First-principles data

TiBi₂RuO₆ (space group R3) / optPBE-vdW / calculated energy band gap: 0.53 eV